Simulation summary

- Ta₂IrAl₃ (P6₃/mmc, #194), under 8 GPa: r²SCAN change in volume -3.601 %
- LaIrCoO6 (P312), at 8 GPa: GGA-PBEsol change in volume -4.898 %
- YSc₂Pd₃ (P4/mmm, #123), under 2.5 GPa: r²SCAN change in volume -2.096 %
- W₂MoSe₆ (P-6m2, #187), under 1 GPa: r2SCAN+D3(BJ) change in volume -2.257 %
- W₆PtRh (P4/mmm, #123), under 1.5 GPa: r²SCAN change in volume -0.475 %
- CrSCl (P3m1, #156), under 6 GPa: rev-vdW-DF2 change in volume -11.35 %
- NaNdO2 (R-3m), at 9 GPa: GGA-PBEsol change in volume -9.718 %
- Pb₅Sn₂Se₂Te₅ (R3m, #160), under 1 GPa: r²SCAN change in volume -2.040 %